Calculated properties

| crystal | space group | functional | result | measured |
|---|---|---|---|---|
| Zn2MnPuO6 | C2/c | r2SCAN+U | magnetization M 0.00 μB per atom | - |
| BaCaGe2Mg2 | P-3m1 | r2SCAN | CIELAB lightness L* 74; a* 2; CIELAB yellow-blue coordinate b* 0.00; chroma (C*ab) 2 | - |
| LaOsSi3 | I4mm | r2SCAN | ρ × λ (worst axis) 22.3 ×10⁻¹⁶ Ω m² | - |
| CuSc2Zn | Fm-3m | r2SCAN | plasma energy 5.21 eV; RMS Fermi velocity 5.24 ×10⁵ m/s; product of resistivity and mean free path 9.74 ×10⁻¹⁶ Ω m² | - |
| O7Rb2SrTa2 | I4/mmm | r2SCAN | volume 15.0 Å³/atom | - |
| Ac2FeMgO6 | C2/m | r2SCAN+U | magnetization M 0.40 μB per atom | - |
| AgBiS2 | C2/c | r2SCAN | E_hull 10 meV per atom; cohesive energy 3.07 eV atom⁻¹; density 6.70 g/cc; formation energy with SOC -0.241 eV atom⁻¹ | AgBiS2 (matildite, P-3m1): density 6.9 g/cm³ (specific gravity of mineral); AgBiS2 (phase not stated): formation enthalpy -118.6 kJ/mol (298 K, EMF) |
| AgTaS3 | P21/m | r2SCAN+rVV10 | occupation n_4d per Ag atom 9.8; mean energy of the filled silver 4d states measured from the valence band edge -3.92 eV; occupation n_5d per Ta atom 3.6; occupation n_3p per S atom 4.5; mean energy of the filled sulfur 3p states measured from the valence band edge -3.28 eV | - |